We ran LAK on r2SCAN geometries on an In atom (bonded to 6 O at 2.13 to 2.42 Å) in In-Ga-Zn oxide (amorphous, 3:2:1 metal atomic ratio) (sample 6, generated by quenching, no defect introduced) (remark: such values missed their lab check, which had only other elements; a learned potential made the glass) and found that its ¹¹⁵In nuclear quadrupole coupling constant (C_Q) is -106 MHz.
When an In atom (bonded to 5 O and 1 H; to 6 O without the defect; 1.96 Å from the defect) at an O vacancy holding two H (charge 0; as two H on metals; the missing O was bonded to 3 In and 1 Zn; nearest metals In at 2.0 Å, Zn at 2.1 Å, In at 2.2 Å, In at 2.3 Å and Zn at 3.6 Å) in amorphous In-Ga-Zn oxide (In:Ga:Zn = 2:1:2) is calculated with DFT-r2SCAN (remark: such values missed their lab check, which had only other elements; a learned potential made the glass), the ¹¹⁵In nuclear quadrupole coupling constant (C_Q) is 204 MHz and the EFG asymmetry parameter η is 0.15.
When an In atom (bonded to 5 O at 2.08 to 2.23 Å) in In2O3 (amorphous) (sample 7, generated by quenching, no defect introduced) is calculated with r2SCAN with semicore states (remark: such values missed their lab check, which had only other elements; a learned potential made the glass), the ¹¹⁵In nuclear quadrupole coupling constant (C_Q) is 304 MHz.
We ran LAK on r2SCAN geometries on an In atom (bonded to 6 O; 3.78 Å from the defect) at interstitial H (charge -1; as a hydroxyl; nearest metals In at 2.6 Å, In at 2.8 Å, In at 2.8 Å, In at 2.8 Å and In at 3.2 Å) in amorphous In-Zn oxide (In:Zn = 2:1) (remark: such values missed their lab check, which had only other elements; a learned potential made the glass; it may ionize in a larger cell; metals trap two of the electrons, and in HSE06 such forms are almost never as stable as charge +1; includes a lasting rearrangement of the glass) and found that its ¹¹⁵In nuclear quadrupole coupling constant (C_Q) is 150 MHz.
We ran DFT-r2SCAN on an In atom (bonded to 4 O; to 5 O without the defect; 2.17 Å from the defect) at an O vacancy with one H 2.3 Å away (charge -1; as H on metal; the missing O was bonded to 4 In; the metals nearest to the vacant site are Ga at 1.6 Å, In at 2.2 Å, In at 2.3 Å, In at 2.6 Å and In at 3.7 Å) in In-Ga-O in the amorphous phase (In:Ga at. ratio 3:1) (remark: such values missed their lab check, which had only other elements; a learned potential made the glass; it may ionize in a larger cell; metals trap two of the electrons, and in HSE06 such forms are almost never as stable as charge +1) and found that its ¹¹⁵In nuclear quadrupole coupling constant (C_Q) is 327 MHz and its EFG asymmetry parameter η is 0.24.
We ran HSE06 on r2SCAN geometries on an In atom (bonded to 5 O; to 4 O without the defect; 2.83 Å from the defect) at interstitial H (charge +1; as a hydroxyl; nearest metals In at 2.5 Å, Zn at 2.5 Å, In at 2.6 Å, In at 2.8 Å and In at 3.0 Å) in In-Ga-Zn oxide (amorphous, 4:1:1 metal atomic ratio) (remark: such values missed their lab check, which had only other elements; a learned potential made the glass) and found that its ¹¹⁵In nuclear quadrupole coupling constant (C_Q) is -285 MHz.
When an In atom (bonded to 6 O at 2.11 to 2.32 Å) in In-Ga-O in the amorphous phase (In:Ga at. ratio 2:1) (sample 4, generated by quenching, no defect introduced) is calculated with r2SCAN with semicore states (remark: such values missed their lab check, which had only other elements; a learned potential made the glass), the ¹¹⁵In nuclear quadrupole coupling constant (C_Q) is 236 MHz.
When an In atom (bonded to 4 O and 1 H; to 5 O without the defect; 2.10 Å from the defect) at an O vacancy holding one H (charge +1; as H on metal; the missing O was bonded to 3 In and 1 Ga; nearest metals In at 2.0 Å, In at 2.1 Å, Ga at 2.4 Å, In at 2.6 Å and In at 3.8 Å) in In-Ga-O in the amorphous phase (In:Ga at. ratio 1:1) is calculated with LAK on r2SCAN geometries (remark: such values missed their lab check, which had only other elements; a learned potential made the glass), the ¹¹⁵In nuclear quadrupole coupling constant (C_Q) is -221 MHz.